BaNiIn (C2/m)
functional: r²SCAN
Ba 5p PDOS per atom integrated over occupied states: 6.0
occupied Ba 5p band centre relative to EF: -13.87 eV
Ni 3d PDOS per atom integrated over occupied states: 9.0
occupied Ni 3d band centre relative to EF: -1.49 eV
In 5s PDOS per atom integrated over occupied states: 1.6
occupied In 5s band centre relative to EF: -5.40 eV

VIrPd2 (Amm2)
functional: r²SCAN
V 3d PDOS per atom integrated over occupied states: 3.7
occupied V 3d band centre relative to EF: -2.28 eV
Ir 5d PDOS per atom integrated over occupied states: 7.9
occupied Ir 5d band centre relative to EF: -3.24 eV
Pd 4d PDOS per atom integrated over occupied states: 9.2
occupied Pd 4d band centre relative to EF: -3.60 eV

Sr3BiAs (P2_1/c)
functional: r2SCAN+rVV10
Bi 6s PDOS per atom integrated over occupied states: 1.8
centroid of the occupied Bi 6s PDOS (E_VBM = 0): -9.82 eV
Bi 6p PDOS per atom integrated over occupied states: 4.9
centroid of the occupied Bi 6p PDOS (E_VBM = 0): -1.24 eV
As 4s PDOS per atom integrated over occupied states: 1.8
centroid of the occupied As 4s PDOS (E_VBM = 0): -9.21 eV

La6YS8 (Fm-3m)
functional: r2SCAN+rVV10
La 5d PDOS per atom integrated over occupied states: 2.0
La 4f PDOS per atom integrated over occupied states: 0.2
occupied La 4f band centre relative to EF: -2.88 eV
Y 4d PDOS per atom integrated over occupied states: 1.8
S 3p PDOS per atom integrated over occupied states: 4.6
occupied S 3p band centre relative to EF: -4.45 eV

Sr5In5Si (P-6m2)
functional: r²SCAN
In 5s PDOS per atom integrated over occupied states: 1.2
occupied In 5s band centre relative to EF: -5.42 eV
In 5p PDOS per atom integrated over occupied states: 2.6
occupied In 5p band centre relative to EF: -2.32 eV
Si 3p PDOS per atom integrated over occupied states: 4.0
occupied Si 3p band centre relative to EF: -1.07 eV

Hf2Cu2Ga3 (Cmcm)
functional: r²SCAN
Ga 4p PDOS per atom integrated over occupied states: 2.6
occupied Ga 4p band centre relative to EF: -3.14 eV

MnFe4 (Fmmm)
functional: r²SCAN
Mn 3d PDOS per atom integrated over occupied states: 5.8
occupied Mn 3d band centre relative to EF: -2.45 eV
Fe 3d PDOS per atom integrated over occupied states: 6.8
occupied Fe 3d band centre relative to EF: -2.45 eV

C6H15Cl3N3P3 (P-1)
functional: r2SCAN+rVV10
C 2p PDOS per atom integrated over occupied states: 3.1
centroid of the occupied C 2p PDOS (E_VBM = 0): -4.89 eV
H 1s PDOS per atom integrated over occupied states: 0.7
centroid of the occupied H 1s PDOS (E_VBM = 0): -5.17 eV
P 3p PDOS per atom integrated over occupied states: 2.1
centroid of the occupied P 3p PDOS (E_VBM = 0): -3.75 eV

CaLaMn2O6 (P2_1/m)
functional: r2SCAN+U
O 2p PDOS per atom integrated over occupied states: 5.0
occupied O 2p band centre relative to EF: -3.62 eV

Ba3Au2Ge2 (Immm)
functional: r²SCAN
Ba 5p PDOS per atom integrated over occupied states: 6.0
occupied Ba 5p band centre relative to EF: -13.88 eV
Au 5d PDOS per atom integrated over occupied states: 9.8
occupied Au 5d band centre relative to EF: -4.35 eV
Ge 4s PDOS per atom integrated over occupied states: 1.6
occupied Ge 4s band centre relative to EF: -7.99 eV

Ti4NbN4 (I4/m)
functional: r²SCAN
Ti 3d PDOS per atom integrated over occupied states: 2.6
occupied Ti 3d band centre relative to EF: -3.35 eV
Nb 4d PDOS per atom integrated over occupied states: 3.8
occupied Nb 4d band centre relative to EF: -2.79 eV
N 2p PDOS per atom integrated over occupied states: 4.2
occupied N 2p band centre relative to EF: -5.52 eV

Au2BiP2 (Cmcm)
functional: r²SCAN
Au 5d PDOS per atom integrated over occupied states: 9.5
occupied Au 5d band centre relative to EF: -4.97 eV
Bi 6s PDOS per atom integrated over occupied states: 1.9
occupied Bi 6s band centre relative to EF: -11.03 eV
Bi 6p PDOS per atom integrated over occupied states: 3.2
occupied Bi 6p band centre relative to EF: -2.90 eV

NaSrCd2F8 (Pmmm)
functional: r²SCAN
Cd 4d PDOS per atom integrated over occupied states: 9.9
occupied Cd 4d band centre relative to EF: -4.90 eV
F 2p PDOS per atom integrated over occupied states: 5.7
occupied F 2p band centre relative to EF: -1.45 eV

YbRe2O8 (P-3m1)
functional: r2SCAN+rVV10
Yb 5d PDOS per atom integrated over occupied states: 0.9
centroid of the occupied Yb 5d PDOS (E_VBM = 0): -6.79 eV
Yb 4f PDOS per atom integrated over occupied states: 13.6
centroid of the occupied Yb 4f PDOS (E_VBM = 0): -0.09 eV
Re 5d PDOS per atom integrated over occupied states: 3.9
centroid of the occupied Re 5d PDOS (E_VBM = 0): -7.95 eV

Cs4RbNaBi2 (P-6m2)
functional: r2SCAN+rVV10
Cs 5p PDOS per atom integrated over occupied states: 6.0
centroid of the occupied Cs 5p PDOS (E_VBM = 0): -9.98 eV
Rb 4p PDOS per atom integrated over occupied states: 6.0
centroid of the occupied Rb 4p PDOS (E_VBM = 0): -12.23 eV
Bi 6s PDOS per atom integrated over occupied states: 1.8
centroid of the occupied Bi 6s PDOS (E_VBM = 0): -9.05 eV

UPu2S5 (Pnma)
functional: r²SCAN
S 3p PDOS per atom integrated over occupied states: 4.4
occupied S 3p band centre relative to EF: -3.47 eV

Y2Ir4GaGe3 (P-4m2)
functional: r²SCAN
Ga 4p PDOS per atom integrated over occupied states: 2.2
occupied Ga 4p band centre relative to EF: -3.97 eV
Ge 4s PDOS per atom integrated over occupied states: 1.3
occupied Ge 4s band centre relative to EF: -9.77 eV
Ge 4p PDOS per atom integrated over occupied states: 2.8
occupied Ge 4p band centre relative to EF: -4.25 eV

ZrTa2Tc3 (P4/mmm)
functional: r²SCAN
Zr 4d PDOS per atom integrated over occupied states: 3.1
occupied Zr 4d band centre relative to EF: -2.14 eV
Ta 5d PDOS per atom integrated over occupied states: 3.8
occupied Ta 5d band centre relative to EF: -2.66 eV
Tc 4d PDOS per atom integrated over occupied states: 6.2
occupied Tc 4d band centre relative to EF: -2.21 eV

La2HfO5 (C2/c)
functional: r²SCAN
O 2p PDOS per atom integrated over occupied states: 4.8
centroid of the occupied O 2p PDOS (E_VBM = 0): -1.62 eV

PbAc3Ga5O14 (P321)
functional: r²SCAN
Ga 4p PDOS per atom integrated over occupied states: 0.8
centroid of the occupied Ga 4p PDOS (E_VBM = 0): -2.78 eV
Ac 6d PDOS per atom integrated over occupied states: 1.0
centroid of the occupied Ac 6d PDOS (E_VBM = 0): -2.13 eV
Ac 5f PDOS per atom integrated over occupied states: 0.4
centroid of the occupied Ac 5f PDOS (E_VBM = 0): -1.83 eV

Ba6As2ON (P2_1/c)
functional: r2SCAN+rVV10
Ba 5p PDOS per atom integrated over occupied states: 5.9
occupied Ba 5p band centre relative to EF: -14.58 eV
As 4s PDOS per atom integrated over occupied states: 1.8
occupied As 4s band centre relative to EF: -10.60 eV
As 4p PDOS per atom integrated over occupied states: 4.7
occupied As 4p band centre relative to EF: -2.68 eV

BaPt6Ga4 (P-6m2)
functional: r²SCAN
Ga 4p PDOS per atom integrated over occupied states: 2.2
occupied Ga 4p band centre relative to EF: -4.31 eV

Sc4Rh2PdSn (R-3m)
functional: r²SCAN
Sc 3d PDOS per atom integrated over occupied states: 1.8
occupied Sc 3d band centre relative to EF: -2.43 eV
Rh 4d PDOS per atom integrated over occupied states: 8.4
occupied Rh 4d band centre relative to EF: -2.59 eV
Pd 4d PDOS per atom integrated over occupied states: 9.3
occupied Pd 4d band centre relative to EF: -3.83 eV

C16H14BrNO4 (P2_1)
functional: r2SCAN+rVV10
C 2p PDOS per atom integrated over occupied states: 2.7
centroid of the occupied C 2p PDOS (E_VBM = 0): -5.08 eV
H 1s PDOS per atom integrated over occupied states: 0.7
centroid of the occupied H 1s PDOS (E_VBM = 0): -5.62 eV
O 2p PDOS per atom integrated over occupied states: 4.5
centroid of the occupied O 2p PDOS (E_VBM = 0): -3.75 eV